Relaxed structures from a DFT study of interstitial C near the interface of amorphous HfO2 on amorphous InGaZn4O7

They can include metastable forms and reference structures, such as a clean host or a free molecule. Learned potentials proposed many of the starting structures, and made any amorphous part.

A periodic cell (CGa22Hf80In22O314Zn88, charge +2), relaxed in HSE06:
527
Lattice="11 11 0 -11 11 0 0 0 26.5684" pbc="T T T"
O -6.611 8.664 0.111
O 3.186 5.96 0.395
O 4.377 8.442 0.369
O 0.186 7.191 0.62
O 2.959 17.504 0.643
O -0.046 18.138 0.555
Zn 1.755 8.347 0.842
O 6.869 9.046 0.814
In 1.45 13.561 0.824
In 1.499 2.496 0.86
O -4.238 8.973 0.903
O -1.335 9.491 0.923
Zn -0.075 10.972 0.874
O -1.244 20.519 0.886
O 1.754 10.226 0.985
Zn -3.686 7.099 1.113
Zn -3.638 18.147 1.094
Zn 0.196 21.796 1.071
O -4.849 5.537 1.327
O -4.787 16.58 1.282
Zn -8.137 8.379 1.421
Zn 5.895 12.814 1.413
O 1.304 15.51 1.449
O 1.235 4.456 1.474
O -9.112 9.984 1.508
In 8.067 10.574 1.526
O -5.798 11.036 1.535
O 5.165 10.999 1.464
Zn -5.194 12.901 1.467
In -3.098 10.557 1.592
C 4.264 8.312 1.675
Zn 4.337 5.384 1.856
O -0.135 1.592 2.027
Zn 3.279 11.026 2.021
O -0.222 12.648 1.974
Zn 4.398 17.016 1.969
O 3.175 7.95 2.147
Zn -0.91 7.962 2.24
Zn -7.653 11.068 2.175
Zn -0.834 18.924 2.19
O -3.301 12.507 2.325
O 7.823 12.463 2.266
O 2.574 12.826 2.44
Zn -5.462 9.133 2.48
O -8.374 12.868 2.507
O -5.838 14.505 2.494
Zn 5.718 9.237 2.552
O 5.372 14.219 2.604
O -2.124 4.133 2.707
Zn -4.112 4.367 2.719
O -2.143 15.149 2.707
Zn -4.106 15.436 2.712
Ga -1.696 2.381 2.771
O -2.602 7.231 2.799
Ga -1.763 13.387 2.778
O -2.587 18.281 2.795
O -6.77 7.815 2.865
Zn 1.43 5.196 3.193
Zn 1.454 16.191 3.203
O 3.41 5.513 3.637
O -3.941 9.946 3.57
O 7.093 10.022 3.593
O 3.435 16.428 3.618
Zn 0.962 1.836 3.726
O 0.08 6.494 3.704
Zn 0.943 12.838 3.683
In 3.687 14.192 3.709
O 0.096 17.515 3.665
In -7.325 14.184 3.847
O 3.941 10.509 3.908
O -0.731 20.179 3.935
O -0.714 9.159 3.951
O -7.018 10.595 4.029
In -1.979 16.733 4.137
In -1.997 5.698 4.153
O 1.692 3.548 4.445
Zn -5.211 11.197 4.393
Zn 5.706 11.248 4.386
O 1.691 14.524 4.399
O -1.048 1.881 4.508
Zn -2.8 8.695 4.498
Zn 8.248 8.718 4.478
O -1.063 12.862 4.487
O -3.942 4.865 4.642
O -3.942 15.885 4.627
Ga 3.632 18.063 4.582
O 2.191 19.349 4.607
O 2.2 8.268 4.697
Zn 10.138 10.947 4.744
Ga 0.388 7.929 4.821
Zn -0.849 10.934 4.757
Ga 0.404 18.948 4.786
Ga 3.404 6.813 4.986
O -5.951 13.088 5.008
O 4.952 13.061 5.039
O -9.727 11.311 5.104
O 1.279 11.286 5.084
Ga -8.267 10.032 5.183
Ga 2.753 9.996 5.157
Zn -4.606 14.37 5.534
Zn 6.31 14.354 5.503
O 5.008 7.393 5.625
O -2.735 7.185 5.689
O -5.956 7.394 5.7
O -2.756 18.197 5.683
Zn 0.958 4.631 5.932
O -1.005 4.939 5.89
Zn 1.029 15.676 5.904
O -0.98 15.958 5.855
Zn -1.482 3.038 6.116
Zn -4.505 6.133 6.104
O -2.111 10.375 6.115
O 8.879 10.395 6.108
Zn -1.431 14.056 6.098
Zn -4.507 17.161 6.085
O 2.342 17.068 6.304
O 2.358 5.983 6.368
O 5.987 10.84 6.354
O -4.985 10.852 6.372
O 0.076 7.884 6.624
Ga 1.182 12.339 6.639
O 0.055 18.92 6.58
Ga 1.177 1.334 6.67
O -3.226 13.409 6.735
O 7.731 13.399 6.731
Zn -5.658 8.979 6.78
Zn 5.322 8.972 6.762
Zn -6.323 12.295 6.76
Zn 4.652 12.291 6.787
O 0.433 2.969 6.95
O -7.688 9.532 6.891
O 3.335 9.563 6.879
Ga -3.311 11.494 6.949
Ga 7.654 11.488 6.937
O 0.459 13.986 6.909
O -5.666 15.516 6.896
O 5.341 15.508 6.907
In -1.558 17.558 7.33
In -1.577 6.559 7.358
Zn -0.812 9.556 7.407
O -8.145 12.146 7.4
O 2.831 12.146 7.421
Zn -0.832 20.553 7.375
Zn 3.682 16.289 7.505
Zn 3.707 5.208 7.645
Zn 1.947 18.611 7.591
O 0.101 0.278 7.718
Zn 1.849 7.565 7.731
O 0.084 11.306 7.699
O -3.383 5.52 8.008
O -3.387 16.516 7.991
O -4.666 8.34 8.371
O 6.296 8.31 8.35
In -4.421 14.659 8.439
In 6.554 14.658 8.443
Ga -8.338 10.446 8.478
Ga 2.665 10.462 8.472
O -5.759 13.025 8.491
O 5.228 13.014 8.51
O -0.281 5.6 8.733
O 7.673 11.238 8.744
Zn 0.639 14.889 8.715
O -0.331 16.572 8.731
O -1.636 19.377 8.748
Zn 0.616 3.873 8.752
O -1.616 8.383 8.774
O 1.422 9.121 8.846
O -3.31 11.256 8.753
O 1.449 20.077 8.835
O 3.423 6.88 8.881
O 2.601 15.147 8.915
O 3.485 17.892 8.869
O 2.586 4.126 8.961
Zn -7.684 13.328 9.221
Zn 3.307 13.355 9.224
Ga 0.242 11.924 9.438
Ga 0.24 0.905 9.454
Zn -6.371 8.348 9.491
Zn 4.61 8.335 9.492
In -4.265 6.459 9.633
O -6.808 10.248 9.606
O 4.178 10.236 9.611
Zn -5.259 11.538 9.62
Zn 5.726 11.53 9.631
In -4.259 17.454 9.624
O -0.33 2.571 9.823
In -3.304 9.342 9.82
In 7.681 9.334 9.806
O -8.958 11.761 9.823
O 2.038 11.767 9.836
O -0.307 13.595 9.813
O -5.673 15.905 10.016
O 5.351 15.897 10.042
In -0.073 8.966 10.344
In -0.082 19.928 10.288
O -0.899 10.893 10.389
O 10.107 10.858 10.384
Zn -2.739 12.355 10.44
Zn 8.25 12.35 10.431
O -3.643 14.126 10.408
O 7.363 14.122 10.404
In 3.289 5.51 10.515
Ga -0.714 5.938 10.47
In 3.303 16.509 10.467
Ga -0.727 16.915 10.467
O -2.559 6.126 10.878
O -4.927 7.996 10.872
O 6.067 7.994 10.858
O -2.575 17.109 10.882
O -6.923 13.081 11.042
O 4.071 13.086 11.048
O 0.534 7.138 11.065
O -4.093 10.988 11.095
O 6.903 10.982 11.093
O 0.513 18.125 11.068
Zn -5.435 14.349 11.367
Zn 5.568 14.346 11.378
O -2.06 8.879 11.505
In -7.664 10.975 11.543
In 3.318 10.987 11.543
O -2.076 19.858 11.483
Zn -2.569 4.271 11.629
Zn -2.574 15.262 11.647
O -0.565 4.561 11.704
O -0.577 15.555 11.718
Zn -0.243 2.626 11.782
Zn -0.229 13.628 11.774
O -9.4 9.815 11.932
O 1.576 9.822 11.939
O 3.706 6.966 12.029
O 3.71 17.935 12.049
O 2.304 4.606 12.123
O 2.305 15.609 12.09
Zn 2.05 7.978 12.188
Zn 9.409 10.612 12.239
Zn 2.048 18.962 12.165
Zn -1.585 10.638 12.26
O -1.921 12.613 12.3
O 9.075 12.597 12.291
Zn -8.243 13.662 12.413
Zn 2.746 13.676 12.412
Zn -2.691 7.392 12.558
Ga -5.835 7.954 12.588
Ga 5.166 7.965 12.584
O -6.277 9.744 12.591
O 4.709 9.752 12.587
Zn -2.699 18.385 12.554
Zn 6.367 10.796 12.947
O 1.024 1.834 12.968
Zn -4.622 10.789 12.951
O 1.018 12.842 12.987
Zn 0.539 5.464 13.093
Zn 0.548 16.457 13.084
O -5.857 15.017 13.166
O 5.143 15.02 13.176
O -4.45 7.035 13.424
O 6.538 7.034 13.423
O -7.268 11.943 13.456
O 3.715 11.947 13.462
O -2.817 4.108 13.552
O -2.82 15.106 13.569
Zn 3.478 16.105 13.64
Zn 3.478 5.07 13.674
Zn -9.957 10.858 13.69
Zn 1.043 10.877 13.716
O 1.395 7.132 13.79
O -4.452 12.62 13.792
O 6.537 12.628 13.78
O 1.395 18.127 13.778
O -1.433 6.663 13.886
O -0.795 9.982 13.89
Ga -2.726 13.28 13.875
Ga 8.266 13.28 13.857
O -1.444 17.662 13.884
O -0.8 20.973 13.873
Zn -4.505 5.092 13.975
Zn -4.512 16.09 13.98
O -3.822 9.599 14.295
O 7.166 9.599 14.283
Zn -0.252 19.126 14.337
O 2.954 3.185 14.417
Zn -0.251 8.133 14.355
O 2.951 14.206 14.414
O -0.077 4.269 14.641
Zn -6.921 10.264 14.613
Zn 4.07 10.271 14.614
O -0.071 15.275 14.648
O -6.478 8.204 14.72
O 4.514 8.209 14.72
Hf -6.186 13.226 14.688
Hf 4.804 13.243 14.682
O -8.81 9.729 14.893
O 2.183 9.732 14.906
Hf 1.122 2.683 14.976
Hf 1.132 13.698 14.997
O -1.69 12.534 15.194
O 9.302 12.536 15.178
Hf -1.718 5.268 15.36
Hf 2.58 7.721 15.435
Hf -2.25 10.333 15.391
Hf 8.741 10.333 15.371
Hf -1.719 16.268 15.357
O 3.102 16.763 15.449
Hf 2.58 18.72 15.422
O 3.1 5.761 15.453
Hf -4.485 7.854 15.529
Hf 6.507 7.851 15.53
O -3.727 5.904 15.613
O -10.033 11.854 15.593
O 0.981 11.866 15.62
O -3.732 16.9 15.612
O -6.22 11.686 16.024
O 4.769 11.699 16.021
O -5.901 14.773 16.033
O 5.103 14.777 16.041
O -2.516 8.351 16.119
O -2.529 19.353 16.109
O -2.805 3.772 16.233
O 0.651 7.95 16.178
O -2.799 14.771 16.244
O 0.649 18.957 16.162
O 7.535 11.47 16.544
O -0.741 10.004 16.637
O -3.451 11.466 16.566
O -0.753 21.003 16.616
O 1.815 3.305 16.795
O 1.83 14.314 16.821
Hf -9.691 10.275 16.858
Hf 1.316 10.284 16.883
O -5.61 6.573 17.016
O 5.399 6.586 17.02
O -5.12 9.103 17.012
O 5.873 9.114 17.01
Hf 3.382 4.607 17.111
O -1.174 6.036 17.146
Hf 3.385 15.631 17.123
O -1.173 17.039 17.139
O -8.091 8.766 17.192
O 2.908 8.772 17.202
Hf -2.26 13.079 17.234
Hf 8.73 13.072 17.215
Hf -4.409 4.72 17.368
Hf -4.399 15.721 17.376
Hf -0.9 8.05 17.476
Hf -0.908 19.051 17.459
Hf -5.14 11.066 17.674
Hf 5.849 11.078 17.663
O -0.754 3.507 18.048
O -9.053 11.694 18.069
O 1.95 11.699 18.104
O -0.744 14.513 18.063
Hf -6.52 7.927 18.188
Hf 4.487 7.938 18.191
O -0.849 1.036 18.286
O 2.982 6.217 18.296
O -0.844 12.038 18.315
O -3.757 13.852 18.333
O 7.249 13.869 18.328
O 2.985 17.225 18.322
Hf 0.908 2.294 18.494
Hf 0.913 13.305 18.527
O -6.114 15.259 18.486
O 4.884 15.262 18.496
O 0.32 20.407 18.642
O -3.324 5.815 18.747
O 0.325 9.411 18.676
O -3.316 16.799 18.741
O -2.246 8.673 18.93
O -2.249 19.671 18.918
O -6.255 9.872 18.977
O 4.723 9.893 18.965
O -3.497 11.274 19.03
O 7.499 11.292 19.006
O 2.329 3.788 19.176
Hf -1.46 5.078 19.17
O -5.905 12.47 19.211
O 5.095 12.495 19.215
O 2.324 14.799 19.222
Hf -1.448 16.098 19.182
O 0.331 6.889 19.36
O 0.329 17.882 19.355
Hf -1.625 10.607 19.588
Hf 9.37 10.609 19.562
O -5.358 7.419 19.839
O 5.658 7.458 19.843
Hf 1.875 5.686 20.026
Hf -6.81 14.201 20.057
Hf 4.186 14.229 20.085
Hf 1.864 16.686 20.076
Hf -3.335 7.672 20.279
Hf 7.676 7.712 20.31
Hf -3.788 12.977 20.322
Hf 7.21 12.984 20.302
O -2.349 3.626 20.378
Hf 1.069 8.752 20.39
O -2.344 14.627 20.369
Hf 1.073 19.768 20.36
O 0.64 1.981 20.501
O 0.639 12.986 20.536
O 2.791 7.566 20.591
O -8.591 10.308 20.584
O 2.401 10.287 20.636
Hf -6.631 10.956 20.567
Hf 4.352 10.977 20.555
O 2.77 18.575 20.625
O -0.053 4.663 20.704
O -0.049 15.681 20.722
O 8.988 12.124 20.841
O -1.993 6.396 20.895
O -2.009 12.117 20.86
O -2.006 17.409 20.925
O -0.11 21.341 21.048
O -0.109 10.324 21.093
O -5.115 14.4 21.095
O 5.905 14.421 21.094
O 3.547 4.949 21.163
O -7.653 12.657 21.191
O 3.333 12.663 21.187
O 3.585 16.002 21.19
O -2.628 9.501 21.319
O 8.368 9.523 21.285
O -4.826 11.507 21.442
O 6.163 11.519 21.427
Hf -0.965 2.728 21.546
Hf -0.987 13.736 21.559
Hf -6.306 7.383 21.671
Hf 4.698 7.42 21.669
Hf -9.405 11.721 21.843
O -6.246 9.43 21.892
O 4.718 9.466 21.903
Hf 1.591 11.713 21.871
O -0.044 7.979 22.127
O -0.029 19.001 22.071
O -4.259 7.946 22.162
O 6.717 8.022 22.183
O 1.402 5.963 22.27
O 1.418 16.95 22.314
Hf -0.759 5.878 22.397
Hf -0.749 16.896 22.434
O 5.759 5.901 22.59
O -3.155 13.549 22.646
O -5.288 5.888 22.691
Hf -4.342 10.003 22.677
Hf 6.579 10.069 22.73
O 7.847 13.534 22.662
Hf -1.108 20.888 22.837
O -0.167 1.137 22.939
O 1.669 3.206 22.893
Hf -1.063 9.883 22.902
Hf -4.479 15.079 22.941
Hf 6.541 15.082 22.939
O -9.34 9.75 23.028
O -0.153 12.156 22.961
O 1.775 14.26 22.957
Hf 2.9 4.616 23.054
O 1.59 9.706 23.127
Hf 2.978 15.697 23.136
O -0.716 3.948 23.175
O -0.68 14.953 23.175
O -2.716 5.534 23.397
O 3.587 7.346 23.37
O -2.708 16.495 23.427
O 3.574 18.319 23.369
Hf 1.543 7.678 23.513
Hf 1.547 18.729 23.459
O -2.698 10.9 23.552
O 8.284 10.892 23.558
O -6.413 14.504 23.614
O 4.641 14.473 23.619
O -8.647 12.029 23.815
O 2.377 11.983 23.82
O -2.16 19.299 23.791
O -2.163 8.316 23.869
Hf -3.888 7.078 24.116
Hf -3.848 18.091 24.069
O 5.769 11.578 24.227
O -5.287 11.663 24.273
Hf 0.518 2.452 24.481
O -4.908 8.926 24.49
Hf 0.539 13.523 24.465
O -0.025 17.742 24.48
O -0.026 6.73 24.558
O 5.986 8.857 24.563
Hf -3.244 12.523 24.623
Hf 7.775 12.552 24.595
O 2.398 5.745 24.688
O -0.21 20.695 24.738
Hf 4.059 12.902 24.842
Zn -1.876 4.187 24.853
O -0.216 9.689 24.856
Hf -6.938 12.912 24.862
O -3.842 14.576 24.925
O 7.189 14.617 24.936
Zn -1.865 15.168 24.861
O 2.478 16.699 24.851
Hf -9.153 10.443 25.008
O -1.45 2.11 25.095
Hf 1.847 10.479 25.11
O -1.479 13.163 25.085
O 5.654 6.096 25.193
O -5.387 6.165 25.287
O 2.14 19.425 25.289
Hf 3.946 7.022 25.419
O 2.215 8.374 25.397
Hf -7.089 7.192 25.468
O 2.353 3.006 25.583
O 2.435 13.929 25.59
Hf -1.133 19.115 25.637
O -0.051 4.118 25.702
Hf -1.166 8.09 25.658
O 3.741 10.981 25.733
O 0.003 15.142 25.722
O -7.336 11.07 25.783
O -2.773 6.936 25.946
O -2.789 18.008 25.898
Hf -5.43 10.22 26.041
Hf 5.667 10.252 26.041
O 0.751 12.022 25.965
O 0.833 0.905 26.065
Zn -5.022 15.418 26.235
Zn 5.915 15.417 26.25
Hf 1.151 5.529 26.327
O -3.682 11.385 26.296
O 7.308 11.452 26.287
O 5.136 13.61 26.35
O -5.926 13.665 26.399
Hf 1.097 16.68 26.381
